La2InTe [Pmmm] by r2SCAN+rVV10 => ⟨ε_2^inter⟩ (800–2500 nm) 20